clean Si(111)-2×2 with adatoms, band of the bend of SiH bonded to four Si (2 modes per cell) at the reacting site after the step Si2H6(g) → Si2H5* + H* (at an adatom and the nearest rest atom (bare Si and bare Si)), in-plane cell area of 1.5 nm² by DFT-PBEsol (remark: the product may have lower forms) => intensity-weighted mean harmonic frequency 539 cm-1
α-cristobalite SiO2(101) with 4.9 single silanols per nm², loss peak (mostly the O-H stretch of weakly hydrogen-bonded OH bonded to Si) in the infrared difference spectrum (after less before, reacting groups only, field normal to the surface, 20 cm-1 line width) of the step O-H* + Si(nPr)Cl3 → O-Si(nPr)Cl2* + HCl, 1.6 nm² cell by r2SCAN+rVV10 (remark: such values missed their lab check in r2SCAN+rVV10; the product may have lower forms) => harmonic vibrational frequency 3697 cm-1